We ran MACE-MPA-0 (machine-learned potential) on Zr<sub>2</sub>SiN<sub>4</sub> (Imma, orthorhombic) and found that its wavenumber of the lowest-lying optical phonon at the Brillouin zone centre (negative if imaginary) is 77.47 cm^-1.
When RbO (Immm) is calculated with SevenNet-l3i5 (machine-learned potential), the wavenumber of the lowest-lying optical phonon at the Brillouin zone centre (negative if imaginary) is 81.26 cm^-1.
We ran SevenNet-0 (machine-learned potential) on Ga<sub>2</sub>AuLi (Fm-3m, cubic) and found that its wavenumber of the lowest-lying optical phonon at the Brillouin zone centre (negative if imaginary) is 78.99 cm^-1.
We ran rVV10 on 2H-MoTe<sub>2</sub> (P6<sub>3</sub>/mmc, hexagonal) (+3.6% [1-100] uniaxial strain) and found that its wavenumber of the lowest-lying optical phonon at the Brillouin zone centre (negative if imaginary) is 21.73 cm^-1.
When BiTlSe<sub>2</sub> (R-3m, rhombohedral) (-1% equibiaxial strain in (0001)) is calculated with PBEsol, the wavenumber of the lowest-lying optical phonon at the Brillouin zone centre (negative if imaginary) is 46.34 cm^-1.
When tetragonal TiBaO<sub>3</sub> (+3% equibiaxial strain in (100)) is calculated with PBEsol, the wavenumber of the lowest-lying optical phonon at the Brillouin zone centre (negative if imaginary) is -239.1 cm^-1.
We ran MACE-MPA-0 (machine-learned potential) on AlW<sub>2</sub>Ti (Fm-3m, cubic) and found that its wavenumber of the lowest-lying optical phonon at the Brillouin zone centre (negative if imaginary) is 69.09 cm^-1.
When ZrTi2 (P6/mmm) (+0.5% biaxial strain in the (0001) plane) is calculated with SevenNet-0 (machine-learned potential), the wavenumber of the lowest-lying optical phonon at the Brillouin zone centre (negative if imaginary) is -57.12 cm^-1.